[r²SCAN+rVV10] Zn2Sn2SbP3 [C2, monoclinic]: bulk modulus B = 68 GPa
[r2SCAN] K2Sn(BO3)2 [R-3m, rhombohedral]: bulk modulus B = 85 GPa
[r2SCAN] SrAs2P [P-1, triclinic]: bulk modulus B = 45 GPa
[r2SCAN] SmTaO4 [P2/c]: bulk modulus B = 163 GPa
[r²SCAN+rVV10] ordered MgSe0.2S0.8 [R-3m, rhombohedral]: bulk modulus B = 79 GPa
[r2SCAN] ordered ScMg0.75Zn0.25 [P4/mmm, tetragonal]: bulk modulus B = 57 GPa
[r2SCAN] Mg2Ga4Si5O18 [Cccm]: bulk modulus B = 120 GPa
[r2SCAN] Rb2CdO2 [Pbcn]: bulk modulus B = 43 GPa
[r2SCAN] Sc3Ga3Al [Cmcm, orthorhombic]: bulk modulus B = 88 GPa
[r2SCAN] Mg3TeSe2 [Cc, monoclinic]: bulk modulus B = 45 GPa
[r2SCAN] FeNb3S6 [P6_322, hexagonal]: bulk modulus B = 83 GPa
[r²SCAN+D4] orthorhombic GeS [Pnma]: bulk modulus B = 28 GPa; vs experiment: bulk modulus = 40.7 GPa (alpha-SnS type)
[r2SCAN] ScPtP [Pnma, orthorhombic]: bulk modulus B = 154 GPa
[r²SCAN+U] CuMgP2O7 [P2_1/c, monoclinic]: bulk modulus B = 130 GPa
[r²SCAN+rVV10] wurtz-stannite Cu2CdSiS4: bulk modulus B = 84 GPa
[r²SCAN+rVV10] Mo2TcSe4 [P-1, triclinic]: bulk modulus B = 47 GPa
[r2SCAN] Ti3SiN2 [P6_3/mmc, hexagonal]: bulk modulus B = 219 GPa
[r2SCAN] Lu11Sn10 [I4/mmm, tetragonal]: bulk modulus B = 72 GPa
[PBEsol] CaMg4Ir [Pmma, orthorhombic]: bulk modulus B = 45 GPa
[r2SCAN] Ti2VPd [P4/mmm, tetragonal]: bulk modulus B = 141 GPa
[r2SCAN] ZnScGaO4 [P4122]: bulk modulus B = 179 GPa
[r²SCAN+U] Sr2FeUO6 [P2_1/c, monoclinic]: bulk modulus B = 148 GPa
[r2SCAN] GeSiO4 [P3121]: bulk modulus B = 43 GPa
[r2SCAN] Sr3NpO6 [R-3, rhombohedral]: bulk modulus B = 92 GPa